crystal  symmetry  system  method  remark  result
Mn3CoAl4  P4/mmm  Cd substituting for Al (12-fold site), 1 in 16  PBEsol  -  density of states within about 0.4 eV of the Fermi energy 0.545 states/eV per atom; spin polarization near the Fermi level -29.73 %; net spin magnetisation per cell 27.43 Bohr magnetons; largest local magnetic moment (spin contribution) 2.409 Bohr magnetons
Ni$_{2}$PtMnN  P4/mmm, #123  -  BEEF-vdW  -  density of states within about 0.4 eV of the Fermi energy 0.999 states/eV per atom; spin polarization near the Fermi level -3.52 %; largest local magnetic moment (spin contribution) 3.189 Bohr magnetons
Ti$_{6}$C$_{3}$N$_{2}$  C2/m, #12  chlorine substitutional on carbon (site 1 of 2), 1 of 9 replaced  PBEsol  -  density of states within about 0.4 eV of the Fermi energy 0.366 states/eV per atom
In$_{4}$Pd$_{2}$Rh  I4/mmm, #139  neutral indium antisite on the rhodium site, 28-site supercell  r2SCAN  -  density of states within about 0.4 eV of the Fermi energy 0.382 states/eV per atom
nickel cobalt oxide (NiCo$_{2}$O$_{4}$)  I4$_{1}$/amd, #141  -  r2SCAN  -  density of states within about 0.4 eV of the Fermi energy 0.415 states/eV per atom; spin polarization near the Fermi level -99.21 %; largest local magnetic moment (spin contribution) 1.541 Bohr magnetons
LaFe  R-3m  -  HSE06  -  density of states within about 0.4 eV of the Fermi energy 0.806 states/eV per atom; spin polarization near the Fermi level -18.32 %; largest local magnetic moment (spin contribution) 2.818 Bohr magnetons
Ga$_{5}$IrZr$_{3}$  P31m, #157  neutral iridium antisite on the zirconium site, 27-site supercell  HISS  -  density of states within about 0.4 eV of the Fermi energy 0.298 states/eV per atom
Sc$_{5}$CN$_{4}$  I4/m, #87  neutral missing scandium atom (next to 2 C and 4 N), 30-site supercell  HSE06  doubtful: the run may have ended in a false, metastable or unconverged electronic or spin state  density of states within about 0.4 eV of the Fermi energy 0.216 states/eV per atom
GaAu$_{2}$Ba$_{5}$  I4/mcm, #140  -  HSE06  -  density of states within about 0.4 eV of the Fermi energy 0.836 states/eV per atom
Cu$_{2}$SrSi$_{2}$  I4/mmm, #139  platinum substitutional on copper, 1 of 10 replaced  r2SCAN+D3(BJ)-ATM+SOC  -  density of states within about 0.4 eV of the Fermi energy 0.334 states/eV per atom
B2 cobalt monoaluminide  Pm$\bar{3}$m, #221  -  MN12-SX  -  density of states within about 0.4 eV of the Fermi energy 0.254 states/eV per atom
VNb$_{2}$Hf$_{2}$C$_{5}$  R3m, #160  -  PBEsol  -  density of states within about 0.4 eV of the Fermi energy 0.341 states/eV per atom
IrPdGe2  Pmn21  -  PBEsol  -  density of states within about 0.4 eV of the Fermi energy 0.237 states/eV per atom
As$_{3}$Se$_{2}$  R$\bar{3}$m, #166  -  r2SCAN+D3(BJ)-ATM  -  density of states within about 0.4 eV of the Fermi energy 0.406 states/eV per atom
Sn$_{2}$NbHfS$_{8}$  P3m1, #156  -  TM  -  density of states within about 0.4 eV of the Fermi energy 0.202 states/eV per atom
CuAg$_{5}$  Amm2, #38  lithium substitutional on copper, 1 of 6 replaced  r2SCAN  -  density of states within about 0.4 eV of the Fermi energy 0.268 states/eV per atom